DFT results

formula & space group & case & functional & formation energy [eV per atom] \\
\hline
orthorhombic HfAu₃ & Pmmn & - & DFT (r2SCAN) & -0.51 \\
Cs2MnCrBr6 & I4/mmm & - & r2SCAN+U+rVV10 & -1.52 \\
monoclinic Ca₃SnGe₂Te₆ & Pm & - & rev-vdW-DF2 & -0.91 \\
monoclinic Cd₃ZrSe₂Cl₆ & P2 & - & HSE06+D3 & -1.37 \\
ThIr & Cmcm & - & DFT (r2SCAN) & -1.09 \\
Sr3O(O2)2 & Imm2 & - & DFT (r2SCAN) & -2.31 \\
monoclinic Mg₆Al₆Ge₄S₁₉ & Pm & - & r2SCAN+rVV10 & -1.16 \\
orthorhombic Ba₂InSbSe₅ & Cmc2₁ & - & HSE06+D3 & -1.40 \\
CsSrBi & P4/nmm & - & r2SCAN+rVV10 & -0.91 \\
hexagonal Y₂RuSi₃ & P6/mmm & - & r2SCAN+rVV10 & -0.82 \\
monoclinic Pb(N₃)Cl & P2₁/m & - & r2SCAN+rVV10 & -0.20 \\
tetragonal K₂GaAlTe₄ & I-42m & - & r2SCAN+rVV10 & -0.90 \\
orthorhombic AgCuI₂ & Pccm & - & optB86b-vdW & -0.13 \\
cubic LiRhBi & F-43m & - & DFT (r2SCAN) & -0.25 \\
tetragonal LiMg₄Sn₂ & P4/mmm & - & DFT (PBEsol) & -0.19 \\
orthorhombic Rb₂PtTeSe & Imm2 & - & DFT (r2SCAN) & -1.00 \\
orthorhombic TlH₂SCl & Pmma & - & r2SCAN+rVV10 & -0.54 \\
tetragonal CsLuF₄ & P4/nmm & - & DFT (r2SCAN) & -3.90 \\
trigonal Cs₄Ag₃Cl₃ & P321 & non-spin-polarized & vdW-DF3-opt2 & -1.26 \\
tetragonal SrCaI₂F₂ & P4mm & - & r2SCAN+rVV10 & -3.12 \\
CaMgCd2 & Fm-3m & - & DFT (r2SCAN) & -0.28 \\
thiospinel CuTi₂S₄ & - & - & DFT (r2SCAN) & -1.36 \\
orthorhombic Ca₂CdAs₂ & Cmc2₁ & - & r2SCAN+rVV10 & -1.12 \\
monoclinic palladium diselenide & P2₁/c & - & r2SCAN+rVV10 & -0.31 \\
Sc2Cu & I4/mcm & - & DFT (r2SCAN) & -0.12 \\
orthorhombic BeSnN₂ & Pna2₁ & - & DFT (r2SCAN) & -0.46 \\
trigonal Li₅CuI₆ & P31m & - & r2SCAN+D4 & -1.15 \\
rock-salt terbium bismuthide & - & - & r2SCAN+rVV10 & -1.15 \\
orthorhombic CsKPdSe₂ & Pmmn & - & r2SCAN+rVV10 & -1.06 \\
trigonal Li₈Hg & P-31m & - & DFT (r2SCAN) & -0.13 \\
monoclinic niobium dioxide bromide & P2₁/m & - & r2SCAN+rVV10 & -2.37 \\
monoclinic NaUO₂(BO₃) & Cm & - & r2SCAN+rVV10 & -2.88 \\